Calculated properties

Calculations on GaInAu₄Ag₂Mg₄ (P2/m, #10) with DFT-r2SCAN yield a density of states within about 0.4 eV of the Fermi level of 0.242 states/eV per atom. With DFT-r2SCAN, we obtain for Ir₃Ba₂O₈ (C2/m, #12) (-1.2% biaxial strain in the (001) plane) (remark: doubtful: the average over energy may be far from the value at the Fermi level itself, and can even change the other way) a density of states within about 0.4 eV of the Fermi level of 0.455 states/eV per atom. Calculations on V₂PtSe₆ (C2/m, #12) (no spin) with rev-vdW-DF2 yield a density of states within about 0.4 eV of the Fermi level of 0.618 states/eV per atom and an energy relative to the ferromagnetic start of 3.96 meV per V atom. Calculations on Zn₂Ag₂Sr₃Sb₄ (P3̄m1, #164) (+4.5% shear strain between [1-100] and [0001]) with DFT-r2SCAN yield a density of states within about 0.4 eV of the Fermi level of 0.070 states/eV per atom, an energy relative to the unstrained cell of 3.300 meV/atom and a shear stress of 0.785 GPa. Calculations on Sc₆O₃N₂ (C2/m, #12) with vdW-DF3-opt2 yield a density of states within about 0.4 eV of the Fermi level of 0.365 states/eV per atom. With DFT (LDA), we obtain for Mo₂CAs (Pmm2, #25) a density of states within about 0.4 eV of the Fermi level of 0.473 states/eV per atom. Calculations on Au3Cu (P21/m) with DFT-PBEsol yield a density of states within about 0.4 eV of the Fermi level of 0.289 states/eV per atom and an energy relative to the Pmmn structure of -5.87 meV/atom. With DFT-r2SCAN, we obtain for Ga₄In₃AlN₆Sb₂ (Pm, #6) a density of states within about 0.4 eV of the Fermi level of 0.169 states/eV per atom. With DFT-PBEsol, we obtain for Cu₂Pt₉Ti (I4/mmm, #139) (I4/mmm order with 56% unlike pairs) a density of states within about 0.4 eV of the Fermi level of 0.866 states/eV per atom and an energy relative to the P4/mmm order of -3.381 meV/atom. With DFT-r2SCAN, we obtain for Cr₄V₂C₃N₃ (P3m1, #156) a density of states within about 0.4 eV of the Fermi level of 0.376 states/eV per atom, a shear modulus (Hill average) of 245.0 GPa, a Young's modulus (Hill average) of 597.6 GPa, an elastic constant C11 of 627.2 GPa, an elastic constant C12 of 207.8 GPa and an elastic constant C13 of 169.6 GPa. With SOGGA, we obtain for AuPd₈Ge₂ (C2/m, #12) (+3% biaxial strain in the (001) plane) a density of states within about 0.4 eV of the Fermi level of 0.514 states/eV per atom. Calculations on Ir₃Al₃Ti₂ (R3̄m, #166) with AM05 yield a density of states within about 0.4 eV of the Fermi level of 0.468 states/eV per atom. Calculations on In₄Sc₂Te₃S₅ (Pm, #6) with r2SCAN+D3(BJ) yield a density of states within about 0.4 eV of the Fermi level of 0.310 states/eV per atom. With DFT (LDA), we obtain for Mn2V3AlS8 (R-3m) (on the lattice of Mn2Cr3AlS8) a density of states within about 0.4 eV of the Fermi level of 0.617 states/eV per atom, a spin polarisation near the Fermi level of -86.19 % and a largest spin moment on one atom of 4.399 μB. With DFT-HSE06, we obtain for Ti₂TaPb₃O₉ (P3̄m1, #164) a density of states within about 0.4 eV of the Fermi level of 0.211 states/eV per atom. Calculations on Ni₆Pt₂LaCaB₂ (P6/mmm, #191) (+2% biaxial strain in the (0001) plane) with TPSS yield a density of states within about 0.4 eV of the Fermi level of 0.490 states/eV per atom. With DFT-HSE06, we obtain for Ru₆TiSi₅ (Cmmm, #65) (+1% uniaxial strain along [010], other dimensions held) a density of states within about 0.4 eV of the Fermi level of 0.092 states/eV per atom, an energy relative to the unstrained cell of 1.696 meV/atom and a uniaxial stress, positive in tension of 4.270 GPa. Calculations on Sn₅Mg₂S₅Se₂ (R3m, #160) (-0.8% biaxial strain in the (10-10) plane) with DFT (LDA) yield a density of states within about 0.4 eV of the Fermi level of 0.063 states/eV per atom. Calculations on CoCu6Al7 (P2/m) (-1.5% biaxial strain in the (001) plane) with DFT-PBEsol (remark: doubtful: the k-mesh, or the interpolation on it, may be too coarse) yield a density of states within about 0.4 eV of the Fermi level of 0.253 states/eV per atom. Calculations on NiCr₅Se₈ (P2/m, #10) (on the lattice of Cr5NiS8) with DFT-r2SCAN (remark: doubtful) yield a density of states within about 0.4 eV of the Fermi level of 0.200 states/eV per atom, a spin polarisation near the Fermi level of 76.11 % and a largest spin moment on one atom of 3.224 μB. With DFT-r2SCAN, we obtain for Cu₂MgO₃ (Pmmn, #59) (+1% uniaxial strain along [100], other dimensions held) (remark: doubtful: the average over energy may be far from the value at the Fermi level itself, and can even change the other way) a density of states within about 0.4 eV of the Fermi level of 0.353 states/eV per atom. With rev-vdW-DF2, we obtain for Zr3VS3Se5 (P3m1) (remark: doubtful: the average over energy may be far from the value at the Fermi level itself, and can even change the other way) a density of states within about 0.4 eV of the Fermi level of 0.462 states/eV per atom. With DFT-r2SCAN, we obtain for Re₂Ca₃O₇ (I4/mmm, #139) a density of states within about 0.4 eV of the Fermi level of 0.360 states/eV per atom. With r2SCAN+rVV10, we obtain for TiMnAgS₄ (Imma, #74) a density of states within about 0.4 eV of the Fermi level of 0.247 states/eV per atom and a largest spin moment on one atom of 3.805 μB.